DFT results

| Crystal | Symmetry | Case | Method | Remark | Result |
|---|---|---|---|---|---|
| V_Al near the SiO2/Al0.25Ga0.75N interface on the polar faces of Al0.25Ga0.75N | - | Al0.25Ga0.75N side of interface 1 (metal face (0001), against SiO2), 5.9 Å deep, coordinated by 4 N | HISS | one site in one model; a broken-symmetry spin state; the same calculation in HSE06 missed its lab check | U_eff = E(q+1) + E(q−1) − 2E(q) at q = 0 0.59 eV |
| Al-O scission by HOAc (aqueous, Al2O3 modeled as the cluster Al(OH)2(H2O)-OAl(OH)2(H2O)) | - | 1 M etchant, 3 more waters treated explicitly, bond from the metal to the incoming group forms first | B3LYP-D4/C-PCM | this method missed its lab check; the metal has fewer neighbors than in many solids, so may react far more easily than its film; the metal may hold too few waters; ωB97M-V's barriers on metals are below measured ones; forms with a further bridge, which can be much lower, were left out | Gibbs energy change at 25 °C on going from the structure at the foot of the ωB97M-V barrier to the one at its top 53.1 kJ/mol |
| H-terminated GaN(0001) apart from the reaction site | - | reaction B(C2H5)3(g) + NH2* → NH(B(C2H5)2)* + C2H6(g) (exchange with a surface group; the two bonds swap partners) at a surface Ga atom, three out of four top-layer atoms carry H, as does an Ga next to the site, 1.05 nm² simulation cell | ωB97M-V//r2SCAN+rVV10 | not checked against measurements; the surface rearranged as it relaxed | ΔE‡ (from an intermediate) 1.88 eV; ΔETS with reactants at infinite separation as reference -0.25 eV; energy barrier of the reverse surface reaction, from adsorbed products 1.43 eV |
| otherwise H-covered Si(001)-2×1 | - | band of the symmetric Si-H stretch of SiH3 bonded to Ge (one mode per cell) at the reacting site after the step SiH4(g) → SiH3* + H* (at the two atoms of one dimer (bare Ge and bare Ge)), 2.4 nm² cell | r2SCAN+rVV10 | not checked against measurements; the product may have lower forms | surface-normal component of the infrared intensity per cell 28 km/mol |
| hafnium zirconate | Pc | (C_O + La_Zr) complex, polar orthorhombic phase, Hf and Zr in alternate (001) planes, charge -1, on the O site with 2 Hf at 2.13 to 2.25 Å and 2 Zr at 2.13 to 2.26 Å, atom: Zr with 6 O at 2.04 to 2.30 Å and 1 C at 2.13 Å, 2.1 Å from the defect | DFT-r2SCAN | - | Zr Bader charge q (ground state) 2.49 e; Bader charge difference Δq of Zr (defective minus pristine crystal) -0.18 e |
| amorphous LaAlO3 | - | reaction Al-O + H2 → Al-H + H-O of one molecule with one Al-O bond, at one 1.78 Å bond picked for a low transition state, with the attacked Al bonded to 4 O, and the leaving O to 3 Al and 1 La at angles of 91°, 92° and 175° to the bond | r2SCAN+rVV10 | a learned potential made the glass | zero-point vibrational energy correction for the pre-reactive complex with respect to the separated molecule and glass 0.11 eV |
| perovskite-type BaTiO3 in which neodymium replaces 2 of the barium atoms and aluminum replaces 2 of the titanium atoms in 8 formula units | - | one SQS model, zero stress, Cm phase, pseudocubic setting a ≤ b ≤ c, monodomain state at 0 K, mechanically clamped | DFT-PBEsol | the same calculation in r2SCAN+rVV10 missed its lab check; the cell is polar, so this may be a frozen ferroelectric's response | lowest eigenvalue of ε(0) 50.8; middle eigenvalue of the static dielectric tensor 78.9; largest eigenvalue of the static dielectric tensor 314 |
| monoclinic gallium sesquioxide | - | (Ca_Ga + H_i) complex, charge +1, spin 1/2, on the Ga site with 6 O at a mean 2.00 Å, about C1 symmetry, nucleus: O with 2 Ga at 1.90 to 2.07 Å and 1 Ca at 2.31 Å, with the most spin | r2SCAN on HSE06 geometries | - | ¹⁷O quadrupole coupling constant -11.2 MHz; ∫(ρ↑ − ρ↓) dV over the atom's Voronoi cell 0.709 electrons |